## NH3-mediated Mo–O bond hydrolysis in MoO2(OH)–OMoO2OH (MoO3 cluster model) in water, reactants plus 3 explicit H2O, etchant conc. 1 M, hydrolysis route
PBE0-D3(BJ)/SMD//B3LYP-D4 results
remark: this method missed its lab check; includes the metal's uptake of water; the metal may hold too few waters; forms with a further bridge, which can be much lower, were left out
Gibbs free energy of the reactant complex relative to the separated reactants at 25 °C: -81.0 kJ mol⁻¹
Gibbs energy of the transition state relative to the separated reactants (Mo-O breaks and H transfer, 25 °C): -37.1 kJ/mol
free energy of the product complex with respect to the isolated reactants at 25 °C: -54.7 kJ mol⁻¹

## H2NCH2CH2NH2-assisted aqueous reaction SiF3-N(SiH3)2 + H2O (Si–N cleavage, silicon nitride cluster model), 3 extra explicit H2O, [etchant] = 1 M, associative pathway
PBE0-D3(BJ)/SMD//B3LYP-D4 results
remark: this method missed its lab check
Gibbs free energy of the reactant complex relative to the separated reactants at 25 °C: 29.4 kJ mol⁻¹
Gibbs free energy of the first intermediate (adduct) relative to the separated reactants at 25 °C: 1.3 kJ mol⁻¹
Gibbs free energy change from the separated reactants to the second intermediate, an adduct, at 25 °C: -51.6 kJ mol⁻¹
Gibbs free energy change from the separate reactants to transition state 3 (forming the Si–O bond and transferring H) at 25 °C: -7.9 kJ mol⁻¹
Int3 adduct free energy vs. free reactants (25 °C): -23.4 kJ mol⁻¹
free energy of the H-transfer transition state TS4 relative to the isolated reactants at 25 °C: -8.4 kJ mol⁻¹

## the aqueous cleavage of the Si-O bond of Si(OH)3-OAl(OH)3⁻ (a cluster model of a silicate of Al) by H3PO4, 3 further explicit waters, etchant at 1 mol/L, associative path
ωB97M-V/C-PCM//B3LYP-D4 results
remark: this method missed its lab check; includes the metal's uptake of water; the metal may hold too few waters; forms with a further bridge, which can be much lower, were left out
Gibbs free energy of the reactant complex relative to the separated reactants at 25 °C: -28.8 kJ mol⁻¹
ΔG of TS1 for Si-O bond formation at 25 °C with respect to the separate reactants: 41.8 kJ mol⁻¹
Gibbs free energy of the first intermediate (adduct) relative to the separated reactants at 25 °C: 27.8 kJ mol⁻¹
ΔG of TS2 vs. separated reactants (H transfer, 25 °C): 37.1 kJ mol⁻¹
Gibbs free energy change from the separated reactants to the second intermediate, an adduct, at 25 °C: 35.5 kJ mol⁻¹
ΔG(TS3, Si–O cleavage) vs. separated reactants at 25 °C: 49.0 kJ mol⁻¹

## breaking of the P-O bond in PH(O)(OCH2CH3)-OCH2CH3 with OH⁻ as the aqueous etching species, 3 extra explicit H2O, [etchant] = 1 M, associative pathway
LC-ωPBE-D3(BJ)/SMD//B3LYP-D4 results
remark: this method missed its lab check
Gibbs free energy of the reactant complex relative to the separated reactants at 25 °C: 35.7 kJ mol⁻¹
ΔG of TS1 for P-O bond formation at 25 °C with respect to the separate reactants: 73.6 kJ mol⁻¹
Gibbs free energy of the intermediate (adduct) relative to the separated reactants at 25 °C: 50.2 kJ mol⁻¹
Gibbs energy change from the separated reactants to transition state 2 (P–O bond scission accompanied by 2 hydrogen transfers) at 25 °C: 60.0 kJ mol⁻¹
free energy of the product complex with respect to the isolated reactants at 25 °C: -61.1 kJ mol⁻¹

## the aqueous cleavage of the Si-O bond of Si(OH)3-OAs(OH)2 (a cluster model of arsenic-doped oxide) by HF with H3O⁺, 3 further explicit waters, etchant at 1 mol/L, its parts already together, associative path
PBE0-D3(BJ)/SMD//B3LYP-D4 results
remark: this method missed its lab check
Gibbs free energy of the reactant complex relative to the separated reactants at 25 °C: 7.6 kJ mol⁻¹
Gibbs free energy of the first transition state (Si-F bond formation and H transfer) relative to the separated reactants at 25 °C: 52.6 kJ mol⁻¹
Gibbs free energy of the first intermediate (adduct) relative to the separated reactants at 25 °C: 19.9 kJ mol⁻¹
Gibbs energy ΔG at 25 °C of transition state 2 (2 hydrogen transfers) referenced to infinitely separated reactants: 40.5 kJ mol⁻¹
Gibbs free energy change from the separated reactants to the second intermediate, an adduct, at 25 °C: 36.1 kJ mol⁻¹
Int3 adduct free energy vs. free reactants (25 °C): 25.5 kJ mol⁻¹

## Si–N bond cleavage in Si(OSiH3)2(OH)-NHSiH3 (silicon oxynitride cluster model) via acid hydrolysis with H3O⁺ in water, 3 extra explicit H2O, [etchant] = 1 M, associative pathway
ωB97M-V/SMD//B3LYP-D4 results
remark: this method missed its lab check
Gibbs free energy of the reactant complex relative to the separated reactants at 25 °C: 32.4 kJ mol⁻¹
ΔG of TS1 for Si-O bond formation at 25 °C with respect to the separate reactants: 47.6 kJ mol⁻¹
Gibbs free energy of the intermediate (adduct) relative to the separated reactants at 25 °C: 29.4 kJ mol⁻¹
ΔG(separated reactants → TS2) for Si–N bond cleavage with transfer of hydrogen at 25 °C: 45.9 kJ mol⁻¹
free energy of the product complex with respect to the isolated reactants at 25 °C: -26.4 kJ mol⁻¹

## breaking of the Si-O bond in a cluster model of SiO2, Si(OSiH3)(OH)F-OSiH3, on reaction with HF2⁻ in the aqueous phase, 3 extra explicit H2O, [etchant] = 1 M, associative pathway
LC-ωPBE-D3(BJ)/SMD//B3LYP-D4 results
remark: this method missed its lab check
Gibbs free energy of the reactant complex relative to the separated reactants at 25 °C: 20.5 kJ mol⁻¹
Gibbs free energy of the first transition state (Si-F bond formation and 2 H transfers) relative to the separated reactants at 25 °C: 41.2 kJ mol⁻¹
Gibbs free energy of the intermediate (adduct) relative to the separated reactants at 25 °C: 17.1 kJ mol⁻¹
ΔG(separated reactants → TS2) for Si–O bond cleavage with transfer of hydrogen at 25 °C: 52.6 kJ mol⁻¹
free energy of the product complex with respect to the isolated reactants at 25 °C: 10.4 kJ mol⁻¹

## the aqueous cleavage of the Si-O bond of Si(OH)3-OB(OH)3⁻ (a cluster model of borosilicate glass) by HF with H3O⁺, 3 further explicit waters, etchant at 1 mol/L, its parts already together, associative path
ωB97M-V/SMD//B3LYP-D4 results
remark: this method missed its lab check
Gibbs free energy of the reactant complex relative to the separated reactants at 25 °C: -37.5 kJ mol⁻¹
ΔG of TS1 for Si-F bond formation at 25 °C with respect to the separate reactants: 12.7 kJ mol⁻¹
Gibbs free energy of the first intermediate (adduct) relative to the separated reactants at 25 °C: 0.6 kJ mol⁻¹
Gibbs free energy change from the separated reactants to the second intermediate, an adduct, at 25 °C: -16.9 kJ mol⁻¹
Gibbs free energy of TS3 (H transfer) relative to the separated reactants at 25 °C: -4.2 kJ mol⁻¹
Int3 adduct free energy vs. free reactants (25 °C): -7.6 kJ mol⁻¹

## aqueous Ge–Ge hydrolysis of the germanium model cluster GeH2F–GeH3, associative reaction in pure water with 3 more waters included explicitly
ωB97M-V/SMD//B3LYP-D4 results
remark: this method missed its lab check
Gibbs free energy of the reactant complex relative to the separated reactants at 25 °C: 22.2 kJ mol⁻¹
Gibbs free energy of the first intermediate (adduct) relative to the separated reactants at 25 °C: 88.5 kJ mol⁻¹
G(TS2) − G(separated reactants) for the Ge–Ge bond-breaking step at 25 °C: 149.9 kJ mol⁻¹
ΔG(IM2) relative to isolated reactants (bond cleaved, new group on central atom, T = 25 °C): 139.2 kJ mol⁻¹
free energy of the product complex with respect to the isolated reactants at 25 °C: 12.4 kJ mol⁻¹

## F⁻-induced Ge–Si bond scission in the SiGe model cluster Ge(SiH3)(OH)2-SiH3 in water, 3 extra explicit H2O, [etchant] = 1 M, associative pathway
DLPNO-CCSD(T)/CBS//B3LYP-D4 plus ωB97M-V/SMD solvation results
remark: this method missed its lab check
Gibbs free energy of the reactant complex relative to the separated reactants at 25 °C: 28.6 kJ mol⁻¹
ΔG of TS1 for Ge-F bond formation at 25 °C with respect to the separate reactants: 53.7 kJ mol⁻¹
Gibbs free energy of the first intermediate (adduct) relative to the separated reactants at 25 °C: 48.5 kJ mol⁻¹
Gibbs energy of the Ge–Si cleavage transition state (TS2) at 25 °C measured from the reactants at infinite separation: 134.3 kJ mol⁻¹
ΔG(IM2) relative to isolated reactants (bond cleaved, new group on central atom, T = 25 °C): 125.6 kJ mol⁻¹
Gibbs free energy of TS3 (H transfer) relative to the separated reactants at 25 °C: 132.2 kJ mol⁻¹

## Si-Si scission by OH⁻(aq) (Si model cluster: SiHF2-SiH3), 3 extra explicit H2O, [etchant] = 1 M, associative pathway
LC-ωPBE-D3(BJ)/SMD//B3LYP-D4 results
remark: this method missed its lab check
Gibbs free energy of the reactant complex relative to the separated reactants at 25 °C: 35.4 kJ mol⁻¹
Gibbs free energy of the first intermediate (adduct) relative to the separated reactants at 25 °C: -56.6 kJ mol⁻¹
G(TS2) − G(separated reactants) for the Si–Si bond-breaking step at 25 °C: 6.3 kJ mol⁻¹
ΔG(IM2) relative to isolated reactants (bond cleaved, new group on central atom, T = 25 °C): 0.3 kJ mol⁻¹
Gibbs energy ΔG of transition state 3 (involving 2 hydrogen transfers) at 25 °C referenced to the reactants at infinite separation: 1.5 kJ mol⁻¹
free energy of the product complex with respect to the isolated reactants at 25 °C: -165.2 kJ mol⁻¹

## rupture of the Si–N linkage of Si(NHSiH3)2(OH)–NHSiH3 (a molecular model of silicon nitride) by H3PO4 and H3O⁺ acting together in water, with 3 extra water molecules treated explicitly, 1 mol L⁻¹ preassembled etchant, via an associative pathway
LC-ωPBE-D3(BJ)/SMD//B3LYP-D4 results
remark: this method missed its lab check
Gibbs free energy of the reactant complex relative to the separated reactants at 25 °C: 4.9 kJ mol⁻¹
ΔG of TS1 for Si-O bond formation at 25 °C with respect to the separate reactants: 30.0 kJ mol⁻¹
Gibbs free energy of the first intermediate (adduct) relative to the separated reactants at 25 °C: 5.7 kJ mol⁻¹
Gibbs free energy change from the separated reactants to the second intermediate, an adduct, at 25 °C: -6.5 kJ mol⁻¹
ΔG of TS2 vs. separated reactants (H transfer, 25 °C): -8.4 kJ mol⁻¹
Int3 adduct free energy vs. free reactants (25 °C): -17.4 kJ mol⁻¹

## aqueous-phase Sn–O bond scission via O-attack of NH2OH on the SnO2 model cluster Sn(OH)3-OSn(OH)3, 3 additional explicit water molecules, 1 M etchant, pathway in which the metal first binds the incoming group
ωB97M-V/SMD//B3LYP-D4 results
remark: this method missed its lab check; includes the metal's uptake of water; the metal may hold too few waters; forms with a further bridge, which can be much lower, were left out
Gibbs free energy of the reactant complex relative to the separated reactants at 25 °C: -85.7 kJ mol⁻¹
ΔG of TS1 for Sn-O bond formation at 25 °C with respect to the separate reactants: -52.4 kJ mol⁻¹
Gibbs free energy at 25 °C of intermediate Int1 (after the metal binds a new ligand other than water, before bond cleavage) referenced to the infinitely separated reactants: -64.7 kJ mol⁻¹
Gibbs energy ΔG at 25 °C of transition state 2 (2 hydrogen transfers) referenced to infinitely separated reactants: -63.0 kJ mol⁻¹
Gibbs free energy change at 25 °C from the separated reactants to the second intermediate, with the bond intact and a new non-water ligand on the metal center: -98.3 kJ mol⁻¹
Gibbs energy ΔG of transition state 3 (involving 2 hydrogen transfers) at 25 °C referenced to the reactants at infinite separation: -45.3 kJ mol⁻¹

## GeF3-H + HO2⁻ reaction (Ge–H oxidation in water), stepwise oxidative pathway, 1 M etchant, 3 added explicit waters
ωB97M-V/SMD//B3LYP-D4 results
remark: this method missed its lab check
Gibbs free energy of the reactant complex relative to the separated reactants at 25 °C: 31.9 kJ mol⁻¹
Gibbs free energy of the first intermediate (adduct) relative to the separated reactants at 25 °C: -3.3 kJ mol⁻¹
Gibbs energy ΔG at 25 °C of transition state 2 (4 hydrogen transfers) referenced to infinitely separated reactants: 13.2 kJ mol⁻¹
Gibbs free energy change from the separated reactants to the second intermediate, an adduct, at 25 °C: -63.8 kJ mol⁻¹
TS3 free energy referenced to the free reactants (Ge-O bond making, 25 °C): -52.9 kJ mol⁻¹
Int3 adduct free energy vs. free reactants (25 °C): -56.4 kJ mol⁻¹

## aqueous cleavage of the Si-O bond of Si(OH)2-O in the ring Si(OH)2O(Si(OH)2O) (a cluster model of strained SiO2) by F⁻, 3 extra explicit H2O, [etchant] = 1 M, associative pathway
r²SCAN-D4/SMD//B3LYP-D4 results
remark: this method missed its lab check
Gibbs free energy of the reactant complex relative to the separated reactants at 25 °C: -10.4 kJ mol⁻¹
ΔG of TS1 for Si-F bond formation at 25 °C with respect to the separate reactants: 12.2 kJ mol⁻¹
Gibbs free energy of the intermediate (adduct) relative to the separated reactants at 25 °C: -45.5 kJ mol⁻¹
Gibbs energy of the Si–O cleavage transition state (TS2) at 25 °C measured from the reactants at infinite separation: -40.1 kJ mol⁻¹
free energy of the product complex with respect to the isolated reactants at 25 °C: -82.7 kJ mol⁻¹

## wet-etch reaction in which liquid water breaks the Si-Si bond of silicon modeled as a SiH2(OH)-SiH2F cluster, associative reaction in pure water with 3 more waters included explicitly
ωB97M-V/C-PCM//B3LYP-D4 results
remark: this method missed its lab check
Gibbs free energy of the reactant complex relative to the separated reactants at 25 °C: 11.8 kJ mol⁻¹
Gibbs free energy of the first transition state (Si-O bond formation and 2 H transfers) relative to the separated reactants at 25 °C: 84.1 kJ mol⁻¹
Gibbs free energy of the intermediate (adduct) relative to the separated reactants at 25 °C: 76.2 kJ mol⁻¹
Gibbs free energy of TS2 (Si–Si cleavage with 2 H transfers) relative to the separated reactants at 25 °C: 108.4 kJ mol⁻¹
free energy of the product complex with respect to the isolated reactants at 25 °C: -107.9 kJ mol⁻¹

## aqueous cleavage of the Si-O bond of Si(OPO(OH)2)(OSiH3)2-OSiH3 (a cluster model of SiO2) by HF, 3 extra explicit H2O, [etchant] = 1 M, associative pathway
ωB97M-V/C-PCM//B3LYP-D4 results
remark: this method missed its lab check
Gibbs free energy of the reactant complex relative to the separated reactants at 25 °C: -5.8 kJ mol⁻¹
Gibbs free energy of the first transition state (Si-F bond formation and H transfer) relative to the separated reactants at 25 °C: 36.7 kJ mol⁻¹
Gibbs free energy of the first intermediate (adduct) relative to the separated reactants at 25 °C: 12.8 kJ mol⁻¹
ΔG of TS2 vs. separated reactants (H transfer, 25 °C): 26.1 kJ mol⁻¹
Gibbs free energy change from the separated reactants to the second intermediate, an adduct, at 25 °C: 22.1 kJ mol⁻¹
ΔG(TS3, Si–O cleavage) vs. separated reactants at 25 °C: 24.2 kJ mol⁻¹

## rupture of the Si–N bond of Si(OH)3-N(SiH3)2 (a model cluster for silicon nitride) by a water molecule with the aid of the F⁻ anion in aqueous solution, 3 extra explicit H2O, [etchant] = 1 M, direct route, no adduct
r²SCAN-D4/SMD//B3LYP-D4 results
remark: this method missed its lab check
Gibbs free energy of the reactant complex relative to the separated reactants at 25 °C: -4.5 kJ mol⁻¹
ΔGTS vs. isolated reactants (Si–O formation + Si–N scission + H transfer, T = 25 °C): 84.8 kJ mol⁻¹
free energy of the product complex with respect to the isolated reactants at 25 °C: -33.4 kJ mol⁻¹

## Si–N bond cleavage by aqueous OH⁻ in the silicon nitride cluster model Si(NH2)2(OH)-N(SiH3)2, 3 extra explicit H2O, [etchant] = 1 M, associative pathway
DLPNO-CCSD(T)/CBS//B3LYP-D4 plus ωB97M-V/SMD solvation results
remark: this method missed its lab check
Gibbs free energy of the reactant complex relative to the separated reactants at 25 °C: -9.3 kJ mol⁻¹
ΔG of TS1 for Si-O bond formation at 25 °C with respect to the separate reactants: 55.2 kJ mol⁻¹
Gibbs free energy of the intermediate (adduct) relative to the separated reactants at 25 °C: 24.4 kJ mol⁻¹
Gibbs energy of the Si–N cleavage transition state (TS2) at 25 °C measured from the reactants at infinite separation: 52.3 kJ mol⁻¹
free energy of the product complex with respect to the isolated reactants at 25 °C: -22.9 kJ mol⁻¹

## Sn-N bond-breaking reaction in wet etching of an oxidized tin nitride surface (modeled as the cluster Sn(OH)3-NHSn(OH)3) by aqueous HF2⁻, 3 additional explicit water molecules, 1 M etchant, pathway in which the metal first binds the incoming group
LC-ωPBE-D3(BJ)/SMD//B3LYP-D4 results
remark: this method missed its lab check; includes the metal's uptake of water; the metal may hold too few waters; forms with a further bridge, which can be much lower, were left out
Gibbs free energy of the reactant complex relative to the separated reactants at 25 °C: -97.6 kJ mol⁻¹
Gibbs free energy of the first transition state (Sn-F bond formation and H transfer) relative to the separated reactants at 25 °C: -78.7 kJ mol⁻¹
Gibbs free energy at 25 °C of intermediate Int1 (after the metal binds a new ligand other than water, before bond cleavage) referenced to the infinitely separated reactants: -127.5 kJ mol⁻¹
Gibbs energy change from the separated reactants to transition state 2 (formation of the Sn–F bond accompanied by hydrogen transfer) at 25 °C: -68.8 kJ mol⁻¹
Gibbs free energy change at 25 °C from the separated reactants to the second intermediate, with the bond intact and a new non-water ligand on the metal center: -126.3 kJ mol⁻¹
ΔG(TS3, Sn–N cleavage) vs. separated reactants at 25 °C: -66.9 kJ mol⁻¹

## the aqueous cleavage of the Si-Si bond of Si(GeH3)(SiH3)(OH)-SiH3 (a cluster model of SiGe) by HF2⁻, 3 further explicit waters, etchant at 1 mol/L, associative path
ωB97M-V/SMD//B3LYP-D4 results
remark: this method missed its lab check
Gibbs free energy of the reactant complex relative to the separated reactants at 25 °C: 20.0 kJ mol⁻¹
Gibbs free energy of the first transition state (Si-F bond formation and 2 H transfers) relative to the separated reactants at 25 °C: 51.7 kJ mol⁻¹
Gibbs free energy of the first intermediate (adduct) relative to the separated reactants at 25 °C: 37.2 kJ mol⁻¹
ΔG(IM2) relative to isolated reactants (bond cleaved, new group on central atom, T = 25 °C): 60.6 kJ mol⁻¹
Gibbs energy ΔG of transition state 3 (involving 2 hydrogen transfers) at 25 °C referenced to the reactants at infinite separation: 68.1 kJ mol⁻¹
free energy of the product complex with respect to the isolated reactants at 25 °C: -96.8 kJ mol⁻¹

## the aqueous cleavage of the Si-Si bond of Si(BH3⁻)(SiH3)(OH)-SiH3 (a cluster model of silicon with boron) by water, 3 further explicit waters, in pure water, direct path with no adduct
DLPNO-CCSD(T)/CBS//B3LYP-D4 plus ωB97M-V/SMD solvation results
remark: this method missed its lab check
Gibbs free energy of the reactant complex relative to the separated reactants at 25 °C: 17.4 kJ mol⁻¹
G(TS1) − G(separated reactants) for Si-O formation and Si-Si cleavage at 25 °C: 124.7 kJ mol⁻¹
ΔG(INT) relative to isolated reactants (bond cleaved, new group on central atom, T = 25 °C): 107.4 kJ mol⁻¹
free energy of the product complex with respect to the isolated reactants at 25 °C: -72.3 kJ mol⁻¹

## aqueous In-O scission with H2O2 as the etching species (no O-O cleavage, In(OH)F(H2O)-OIn(OH)2(H2O) cluster for In2O3), 3 additional explicit water molecules, 1 M etchant, pathway in which the metal first binds the incoming group
r²SCAN-D4/SMD//B3LYP-D4 results
remark: this method missed its lab check; includes the metal's uptake of water; the metal may hold too few waters; forms with a further bridge, which can be much lower, were left out
Gibbs free energy of the reactant complex relative to the separated reactants at 25 °C: -55.7 kJ mol⁻¹
ΔG of TS1 for In-O bond formation at 25 °C with respect to the separate reactants: -22.3 kJ mol⁻¹
Gibbs free energy at 25 °C of intermediate Int1 (after the metal binds a new ligand other than water, before bond cleavage) referenced to the infinitely separated reactants: -51.7 kJ mol⁻¹
Gibbs free energy change at 25 °C from the separated reactants to the second intermediate, with the bond intact and a new non-water ligand on the metal center: -63.5 kJ mol⁻¹
Gibbs free energy change from the isolated reactants to the third transition state (coupled In-O cleavage and H transfer) at 25 °C: -17.8 kJ mol⁻¹
free energy of the product complex with respect to the isolated reactants at 25 °C: -38.0 kJ mol⁻¹

## cleavage of the Si–O bond by HF in water for the Si(OH)3-OSiH3 cluster model of SiO2, 2 extra explicit H2O, [etchant] = 1 M, associative pathway
ωB97M-V/C-PCM//B3LYP-D4 results
remark: this method missed its lab check
Gibbs free energy of the reactant complex relative to the separated reactants at 25 °C: 23.6 kJ mol⁻¹
Gibbs free energy of the first transition state (Si-F bond formation and 2 H transfers) relative to the separated reactants at 25 °C: 72.8 kJ mol⁻¹
Gibbs free energy of the first intermediate (adduct) relative to the separated reactants at 25 °C: 61.1 kJ mol⁻¹
Gibbs free energy change from the separated reactants to the second intermediate, an adduct, at 25 °C: 41.7 kJ mol⁻¹
free energy of the product complex with respect to the isolated reactants at 25 °C: 17.9 kJ mol⁻¹

## the aqueous cleavage of the Si-O bond of Si(OH)3-OSiH3 (a cluster model of SiO2) by HCl, 3 further explicit waters, etchant at 1 mol/L, its parts already together, associative path
PBE0-D3(BJ)/SMD//B3LYP-D4 results
remark: this method missed its lab check
Gibbs free energy of the reactant complex relative to the separated reactants at 25 °C: 10.0 kJ mol⁻¹
Gibbs free energy of the first transition state (Si-Cl bond formation and 2 H transfers) relative to the separated reactants at 25 °C: 83.8 kJ mol⁻¹
Gibbs energy of the Si–O cleavage transition state (TS2) at 25 °C measured from the reactants at infinite separation: 93.4 kJ mol⁻¹
free energy of the product complex with respect to the isolated reactants at 25 °C: 50.9 kJ mol⁻¹

## cleavage of the Ge–O bond by NH3 in water for the Ge(OH)3-OGe(OH)3 cluster model of GeO2, 3 extra explicit H2O, [etchant] = 1 M, associative pathway
r²SCAN-D4/SMD//B3LYP-D4 results
remark: this method missed its lab check
Gibbs free energy of the reactant complex relative to the separated reactants at 25 °C: -3.3 kJ mol⁻¹
ΔG of TS1 for Ge-N bond formation at 25 °C with respect to the separate reactants: 20.6 kJ mol⁻¹
Gibbs free energy of the first intermediate (adduct) relative to the separated reactants at 25 °C: -7.6 kJ mol⁻¹
free energy of the second transition state (formation of the Ge–O bond) relative to the isolated reactants at 25 °C: 22.3 kJ mol⁻¹
Gibbs free energy change from the separated reactants to the second intermediate, an adduct, at 25 °C: 12.7 kJ mol⁻¹
Gibbs energy ΔG of transition state 3 (involving 2 hydrogen transfers) at 25 °C referenced to the reactants at infinite separation: 36.1 kJ mol⁻¹

## Si–N bond cleavage by aqueous H2F3⁻ in the silicon nitride cluster model Si(NHSiH3)2F-NHSiH3, 3 extra explicit H2O, [etchant] = 1 M, associative pathway
PBE0-D3(BJ)/SMD//B3LYP-D4 results
remark: this method missed its lab check
Gibbs free energy of the reactant complex relative to the separated reactants at 25 °C: 25.9 kJ mol⁻¹
Gibbs free energy of the first transition state (Si-F bond formation and H transfer) relative to the separated reactants at 25 °C: 49.1 kJ mol⁻¹
Gibbs free energy of the first intermediate (adduct) relative to the separated reactants at 25 °C: 18.3 kJ mol⁻¹
Gibbs energy ΔG at 25 °C of transition state 2 (4 hydrogen transfers) referenced to infinitely separated reactants: 22.7 kJ mol⁻¹
Gibbs free energy change from the separated reactants to the second intermediate, an adduct, at 25 °C: 3.3 kJ mol⁻¹
Int3 adduct free energy vs. free reactants (25 °C): -1.6 kJ mol⁻¹

## aqueous oxidation of the Si-C bond of Si(OH)3-CH2SiH3 (a cluster model of SiC or SiCO) by HO2⁻, stepwise oxidative pathway, 1 M etchant, 3 added explicit waters
ωB97M-V/SMD//B3LYP-D4 results
remark: this method missed its lab check
Gibbs free energy of the reactant complex relative to the separated reactants at 25 °C: -10.6 kJ mol⁻¹
ΔG of TS1 for Si-O bond formation at 25 °C with respect to the separate reactants: 28.0 kJ mol⁻¹
Gibbs free energy of the intermediate (adduct) relative to the separated reactants at 25 °C: 18.7 kJ mol⁻¹
free energy of the product complex with respect to the isolated reactants at 25 °C: -311.1 kJ mol⁻¹

## the aqueous oxidation of the Si-H bond of Si(GeH3)2(OH)-H (a cluster model of SiGe) by peracetic acid, 3 further explicit waters, etchant at 1 mol/L, multistep oxidation
ωB97M-V/SMD//B3LYP-D4 results
remark: this method missed its lab check
Gibbs free energy of the reactant complex relative to the separated reactants at 25 °C: 20.6 kJ mol⁻¹
Gibbs free energy of the first transition state (Si-O bond formation and 2 H transfers) relative to the separated reactants at 25 °C: 68.3 kJ mol⁻¹
Gibbs free energy of the first intermediate (adduct) relative to the separated reactants at 25 °C: 65.4 kJ mol⁻¹
Gibbs energy ΔG at 25 °C of transition state 2 (2 hydrogen transfers) referenced to infinitely separated reactants: 68.2 kJ mol⁻¹
Gibbs free energy change from the separated reactants to the second intermediate, an adduct, at 25 °C: 31.5 kJ mol⁻¹
Gibbs energy of the third transition state relative to the separated reactants (H-O forms, Si-H breaks, O-O breaks and 3 H transfers, 25 °C): 101.7 kJ/mol

## aqueous cleavage of the Si-H bond of Si-H at a corner of a ten-atom cage cut from silicon and capped with H, as on a (111) face (a cluster model of silicon) by F⁻, 3 extra explicit H2O, [etchant] = 1 M, associative pathway
LC-ωPBE-D3(BJ)/SMD//B3LYP-D4 results
remark: this method missed its lab check
Gibbs free energy of the reactant complex relative to the separated reactants at 25 °C: 32.1 kJ mol⁻¹
ΔG of TS1 for Si-F bond formation at 25 °C with respect to the separate reactants: 70.5 kJ mol⁻¹
Gibbs free energy of the first intermediate (adduct) relative to the separated reactants at 25 °C: 65.8 kJ mol⁻¹
Gibbs energy of the Si–H cleavage transition state (TS2) at 25 °C measured from the reactants at infinite separation: 145.4 kJ mol⁻¹
ΔG(IM2) relative to isolated reactants (bond cleaved, new group on central atom, T = 25 °C): 144.2 kJ mol⁻¹
Gibbs energy ΔG of transition state 3 (involving 2 hydrogen transfers) at 25 °C referenced to the reactants at infinite separation: 147.8 kJ mol⁻¹

## the aqueous cleavage of the In-As bond of InCl2(H2O)-AsH2 (a cluster model of InAs) by acid hydrolysis with H3O⁺, 3 further explicit waters, etchant at 1 mol/L, hydrolysis
LC-ωPBE-D3(BJ)/SMD//B3LYP-D4 results
remark: this method missed its lab check; includes the metal's uptake of water; the metal may hold too few waters
Gibbs free energy of the reactant complex relative to the separated reactants at 25 °C: 30.2 kJ mol⁻¹
Gibbs free energy change from the isolated reactants to the first transition state, which involves hydrogen transfer, at 25 °C: 60.6 kJ mol⁻¹
ΔG(intermediate) vs. separated reactants (bond intact, no new ligand on the metal except H2O, 25 °C): 4.9 kJ mol⁻¹
free energy of the product complex with respect to the isolated reactants at 25 °C: 12.7 kJ mol⁻¹

## aqueous cleavage of the Si-O bond of Si(SiH3)3-OH (a cluster model of silicon) by HF with H3O⁺, adduct-free direct pathway, 1 M etchant as a preformed complex, 3 added explicit waters
PBE0-D3(BJ)/SMD//B3LYP-D4 results
remark: this method missed its lab check
Gibbs free energy of the reactant complex relative to the separated reactants at 25 °C: 22.3 kJ mol⁻¹
G_rel of the TS (Si–F formation + Si–O scission + 3 H transfers, 25 °C, zero at isolated reactants): 54.2 kJ mol⁻¹
free energy of the product complex with respect to the isolated reactants at 25 °C: 9.5 kJ mol⁻¹